Calculated properties

Formula & Space group & System & Method & Remark & Result \\
\hline
In$_3$Te$_2$ & R$\bar{3}$m, #166 & - & HSE06 & doubtful: it includes the strain energy of another functional's geometry & enthalpy of formation -0.3 eV atom⁻¹ \\
Sc$_2$Se & P6$_3$/mmc, #194 & selenium-site sulfur, on 1 of 8 sublattice sites & HSE06 & doubtful: the cells may differ in a second way, such as a distortion that only some of them made, so their differences needn't come from the stated change & density of states within about 0.4 eV of the Fermi energy 0.877 states/eV per atom \\